First-principles data

the gas-phase dissociative electron attachment e⁻ + SiMe(OEt)3 → Si(OEt)3⁻ + CH3 by ωB97M-V//ωB97X-D3(BJ) (remark: not checked against measurements) → thermochemical threshold energy at 0 K 2.65 eV
bare a-HfO<sub>2</sub>, reaction Hf* + NbCl5(g) → [1 Nb in Hf's place, with 1 Cl adsorbed]* + HfCl4(g) at a top Hf atom (originally bonded to 5 O), 1.19 nm² cell by ωB97M-V//r²SCAN+rVV10 (remark: not checked against measurements; one patch of a glass that a learned potential made) → reaction energy of the conversion -1.54 eV
Cu(111) with 4.6×10¹⁴ cm⁻² Cl adsorbed on the terrace, etch step *CuCl + *Cl → CuCl2(g) (the Cu is an adatom, and takes Cl from the terrace), 0.88 nm² cell by r²SCAN+rVV10 (remark: not checked against measurements; the open-shell product is less sure) → overall barrier (largest rise from any state to a later one, desorption included) 3.47 eV
Mo interstitial in a-SiBCN with 8% H, charge +1, Fermi level at mid-gap, mean over cells' lowest sites by HSE06 on r²SCAN geometries (remark: not checked against measurements; the glass is a bond-switching model; the guest binds to a flaw of the glass in some cells; the glass settled further in some cells) → solution energy (against a free Mo atom) -4.32 eV
second transition state in the aqueous cleavage of the Si-F bond of SiH3-F by water (helped by HF), 3 further explicit waters, etchant at 1 mol/L, associative path; at this point: Si-F breaks and 5 H transfers by B3LYP-D4/C-PCM → Si-F distance (bond to the leaving group) 2.181 Å, magnitude of the imaginary frequency 212 cm-1
amorphous In-Zn oxide (In:Zn = 1:5), Zn atom (bonded to 4 O; 3.72 Å from the defect) at interstitial H (charge -1; as H on metal; nearest metals Zn at 1.6 Å, Zn at 1.7 Å, Zn at 2.7 Å, Zn at 2.8 Å and In at 2.8 Å) by LAK on r²SCAN geometries (remark: such values missed their lab check; a learned potential made the glass; usually not the lowest form at this charge) → quadrupole coupling C_Q of ⁶⁷Zn 21.3 MHz
isolated neutral Te–La atom pair, lowest electronic state found, head-on collision, by centre-of-mass energy by scalar-relativistic ωB97M-V (remark: not checked against measurements) → distance of closest approach (at 1000 eV) 0.747 Å, distance of closest approach (at 3000 eV) 0.537 Å
SiH<sub>3</sub>⁻ + Al(SiH<sub>3</sub>) fragmentation channel of gas-phase Al(SiH<sub>3</sub>)<sub>2</sub>⁻ by ωB97M-V//ωB97X-D3(BJ) (remark: not checked against measurements) → dissociation energy at 0 K 2.02 eV
amorphous InGaZnO4 of low density (5.53 g/cm³), O atom (neighbours Zn at 1.95 Å (which has 5 O), Zn at 1.99 Å (4 O), Zn at 2.15 Å (4 O), In at 2.15 Å (6 O); 3.72 Å from the defect) at an O vacancy holding one H (charge -1; as H on metal; the missing O was bonded to 1 In, 1 Ga and 2 Zn; nearest metals Ga at 1.9 Å, Zn at 2.0 Å, In at 2.2 Å, Zn at 2.7 Å and Ga at 3.5 Å) by HSE06 ΔSCF on r²SCAN geometries (remark: not checked against measurements; a learned potential made the glass; it may ionize in a larger cell; metals trap two of the electrons, and in HSE06 such forms are almost never as stable as charge +1; without the cell's charged background, about 0.2 eV higher per unit of positive charge) → core-level O 1s binding-energy shift (relative to its element's mean in the defect-free film) -0.69 eV
pristine Ru(0001), tetrakis(dimethylamido)hafnium adsorbed on a full inhibitor layer of hexafluoroacetylacetone (enol) (bound by Hhfac → C5HO2F6* + ½ H2; 2.5 per nm²), 1.57 nm² cell, gas at 10 Pa by transition-state theory on rev-vdW-DF2//r²SCAN+rVV10 (remark: not checked against measurements; with estimated vibrations) → log10 of the equilibrium fractional coverage by the intact molecule, ignoring reactions (250 °C) -9.1
amorphous-phase Ga<sub>2</sub>O<sub>3</sub>, O atom (bonded to 4 Ga; to 3 Ga without the defect; 3.86 Å from the defect) at an O vacancy (charge +2; the missing O was bonded to 3 Ga; nearest metals Ga at 1.7 Å, Ga at 2.0 Å, Ga at 2.0 Å, Ga at 3.0 Å and Ga at 3.5 Å) by LAK on r²SCAN geometries (remark: such values missed their lab check; a learned potential made the glass; includes a lasting rearrangement of the glass) → quadrupole coupling C_Q of ¹⁷O -2.94 MHz
isolated neutral Mo–Pb atom pair, lowest electronic state found, head-on collision, by centre-of-mass energy by scalar-relativistic ωB97M-V (remark: not checked against measurements) → distance of closest approach (at 300 eV) 0.994 Å, distance of closest approach (at 1000 eV) 0.746 Å, distance of closest approach (at 3000 eV) 0.544 Å
amorphous SiO2 with 4.1 OH per nm², reaction [C2F3O2]* + Ru(tmm)(CO)3 → [C2F3O2]Ru(tmm)(CO)2* + CO (Ru(tmm)(CO)3 = tricarbonyl(trimethylenemethane)ruthenium) at a full inhibitor layer of CF3COOH (bound by CF3COOH + OH* → C2O2F3* + H2O; 3.4 per nm²), less one molecule per cell,, 1.45 nm² cell, gas at 10 Pa by transition-state theory on rev-vdW-DF2//r²SCAN+rVV10 (remark: not checked against measurements; an unconfirmed saddle; one patch of a glass that a learned potential made; the slab has a lower form; with estimated vibrations) → log10 of the net rate per site in s⁻¹, ignoring competing reactions (150 °C) -17.7, log10 of the net rate per site in s⁻¹, ignoring competing reactions (250 °C) -14.7, log10 of the net rate per site in s⁻¹, ignoring competing reactions (350 °C) -12.6
adsorbate-free wurtzite ZnO(10-10), reaction ZnCl2(CH3CN)2* + 2 H* (on O) → Zn vacancy holding 2 H + ZnCl2(CH3CN)2(g) at a top Zn atom (originally bonded to 3 O), 1.34 nm² cell by rev-vdW-DF2//r²SCAN+rVV10 (remark: not checked against measurements; a state may be metastable) → desorption energy of the etch product 2.75 eV
Br-terminated Si(100)-(2×1) (one Br per dimer atom), one impact of a neutral 5 eV H atom, incident along the normal, aimed at a point 0.1 Å from the highest Si atom, on a line that passes 0.77 Å from Br 2.1 Å above the top and 0.10 Å from Si at the top, slab at 0 K, depths below the host's highest atom, negative above it by r²SCAN molecular dynamics (remark: one trajectory, not a mean) → distance from the projectile to its nearest atom (at 13.3 fs) 1.73 Å, distance from the projectile to its nearest atom (at 15.5 fs) 1.15 Å, distance from the projectile to its nearest atom (at 16.2 fs) 1.05 Å, distance from the projectile to its nearest atom (at 41.7 fs) 2.11 Å, distance from the projectile to its nearest atom (at 74.4 fs) 1.80 Å, distance from the projectile to its nearest atom (at 108.9 fs) 1.43 Å
amorphous mixed oxide of indium, gallium and zinc in the atomic proportions 1:3:2, O atom (bonded to 2 Ga and 1 Zn; to 1 In, 1 Ga and 1 Zn without the defect; 3.68 Å from the defect) at interstitial H (charge -1; as a hydroxyl; nearest metals Ga at 2.4 Å, Ga at 2.4 Å, In at 2.6 Å, In at 2.6 Å and Ga at 3.0 Å) by r²SCAN (remark: not checked against measurements; a learned potential made the glass; it may ionize in a larger cell; metals trap two of the electrons, and in HSE06 such forms are almost never as stable as charge +1; without the cell's charged background, about 0.2 eV higher per unit of positive charge; with the core hole its sign may differ) → initial-state O 1s binding-energy shift (relative to its element's mean in the defect-free film) -0.51 eV, initial-state O 1s binding-energy shift (relative to the same atom without the defect) -0.40 eV
*ScBr<sub>3</sub> + *AlI<sub>2</sub> → *AlBrI<sub>2</sub> + *ScBr<sub>2</sub> on the mixed Al/Sc-terminated Al<sub>3</sub>Sc(111) surface by harmonic transition-state theory on r²SCAN+rVV10//rev-vdW-DF2 (remark: the same calculation in rev-vdW-DF2 missed its lab check on barriers; the barrier may be too low, as DFT didn't follow the whole path) → log10 of the forward rate constant in s⁻¹ (200 °C, per site at unit coverages) 5.2, log10 of the forward rate constant in s⁻¹ (300 °C, per site at unit coverages) 6.7, log10 of the forward rate constant in s⁻¹ (400 °C, per site at unit coverages) 7.7, log10 of the backward rate constant in s⁻¹ (300 °C, per site at unit coverages) 13.1
hydrogenated amorphous carbon (a-C:H, 36 at.% H, C<sub>96</sub>H<sub>54</sub> cell), one CO2 molecule, at one cell's bottleneck, in a ring of 24 C atoms, centred 2.03 Å from the nearest atom of the undisturbed glass, closest contact O to H 1.91 Å, at the transition state by r²SCAN+rVV10 (remark: the glass is a bond-switching model; for the intact gas, which may also react with the glass) → harmonic wavenumber of the guest with the glass held still (7th highest mode) 160 cm-1, harmonic wavenumber of the guest with the glass held still (8th highest mode) 110 cm-1
ScSi in Cmcm, (110) surface, outer planes as cut: Si/Si/Sc/Sc at depths of 0.0/0.6/1.6/2.7 Å, axes: 4.0 × 9.9 × 3.7 Å by rev-vdW-DF2 (remark: not checked against measurements) → surface energy (at mid-range chemical potentials) 1.99 J/m², surface energy (Si-poor limit) 2.45 J/m², surface energy (Si-rich limit) 1.54 J/m²
Si2 W1 in I4/mmm, gold diffusing by the vacancy mechanism, on Si's site, paired with a vacancy of Si by RPBE on r²SCAN geometries (remark: the same calculation in r2SCAN missed its lab check; may not be converged with the cell's size) → activation energy of diffusion at a fixed vacancy concentration 0.78 eV
amorphous mixed oxide of indium, gallium and zinc in the atomic proportions 5:1:6, O atom (neighbours Ga at 1.86 Å (which has 4 O), Zn at 1.99 Å (4 O), Zn at 2.05 Å (4 O), Zn at 2.14 Å (4 O)), defect-free, quenched sample 3, 1 eV broadening, energy scale calibrated to ZnO's measured peak by LAK with a full core hole on r²SCAN geometries (remark: such values missed their lab check; a learned potential made the glass) → onset of the O K-edge absorption (where the cross-section reaches 0.25 Mb) 532.51 eV, centroid of the O K-edge absorption (over 528 to 548 eV) 538.28 eV, peak energy of the O K-edge absorption (the only peak) 535.1 eV
gas-phase reaction V(OEt)4 → V(OH)(OEt)3 + C2H4 by transition-state theory on PBE0-D3(BJ) (remark: not checked against measurements) → log10 of the high-pressure rate constant in s⁻¹ (200 °C) -14.7, log10 of the high-pressure rate constant in s⁻¹ (300 °C) -9.8, log10 of the high-pressure rate constant in s⁻¹ (400 °C) -6.3
the gas-phase dissociative ionization e⁻ + AlH2(OiPr) → AlH2⁺ + OiPr + 2 e⁻ by ωB97M-V//ωB97X-D3(BJ) (remark: not checked against measurements) → thermochemical threshold energy at 0 K 12.01 eV
amorphous mixed oxide of indium, gallium and zinc in the atomic proportions 1:3:6, O atom (bonded to 1 In and 3 Zn; 2.94 Å from the defect) at an O vacancy holding one H (charge -1; as H on metal; the missing O was bonded to 1 Ga and 3 Zn; nearest metals Zn at 1.4 Å, Zn at 1.4 Å, Zn at 1.6 Å, Zn at 3.4 Å and Zn at 3.4 Å) by r²SCAN (remark: not checked against measurements; a learned potential made the glass; metals trap two of the electrons, and in HSE06 such forms are almost never as stable as charge +1; without the cell's charged background, about 0.2 eV higher per unit of positive charge; with the core hole its sign may differ) → initial-state O 1s binding-energy shift (relative to its element's mean in the defect-free film) -0.63 eV, initial-state O 1s binding-energy shift (relative to the same atom without the defect) 0.04 eV